Simulation summary

Compound & Symmetry & System & Method & Remark & Formation energy with the Fermi level at midgap [eV] \\
\hline
tetragonal zircon bismuth vanadium tetraoxide & I4_1/amd, No. 141 & Bi interstitial (Bi(i)), optimal growth conditions for forming the defect & r²SCAN with HSE06 band edges & further charges may be stable & 0.80 \\
Ag2BeSnSe4 & I-42m & Sr on Ag's site, in the growth that favours it most & r²SCAN+rVV10 with HSE06 band edges & further charges may be stable & 1.37 \\